First-principles data

GGA-PBEsol run on IrCo₃Ni (11-20) surface (R3m, no. 160), 7.7 Å film finished: mean nearest-neighbour distance = 2.374 angstrom, vertical distance between the film's topmost and bottommost nuclei = 6.472 angstrom, shortest interatomic distance = 2.312 angstrom
HSE run on BaLaAgS₃ (010) surface (P2₁/m, no. 11), 6.4 Å film finished: mean nearest-neighbour distance = 2.690 angstrom, vertical distance between the film's topmost and bottommost nuclei = 5.082 angstrom, shortest interatomic distance = 2.485 angstrom
GGA-PBEsol run on UCuSb₂ (100) surface (P4/nmm, no. 129), 6.4 Å film finished: mean nearest-neighbour distance = 2.801 angstrom, vertical distance between the film's topmost and bottommost nuclei = 4.511 angstrom, shortest interatomic distance = 2.557 angstrom
r²SCAN run on Ca₂Pd₂Bi (100) surface (C2/c, no. 15), 9.7 Å film finished: mean nearest-neighbour distance = 2.768 angstrom, vertical distance between the film's topmost and bottommost nuclei = 7.729 angstrom, shortest interatomic distance = 2.671 angstrom
GGA-PBEsol run on Cr₂AlB₂ MAB phase (100) surface, 4.4 Å film finished: mean nearest-neighbour distance = 1.997 angstrom, vertical distance between the film's topmost and bottommost nuclei = 2.919 angstrom, shortest interatomic distance = 1.722 angstrom
r²SCAN run on Sc₂TiZn₃ (110) surface (P4/mmm, no. 123), 13.7 Å film finished: mean nearest-neighbour distance = 2.757 angstrom, vertical distance between the film's topmost and bottommost nuclei = 11.74 angstrom, shortest interatomic distance = 2.647 angstrom
r²SCAN run on KIrS2 (R-3m), (11-20) surface, 3.7 Å film finished: mean nearest-neighbour distance = 2.474 angstrom, vertical distance between the film's topmost and bottommost nuclei = 3.130 angstrom, shortest interatomic distance = 2.267 angstrom
r²SCAN run on BaSr3Zn2 (C2/m), (110) surface, 12.8 Å film finished: mean nearest-neighbour distance = 3.058 angstrom, vertical distance between the film's topmost and bottommost nuclei = 12.21 angstrom, shortest interatomic distance = 2.561 angstrom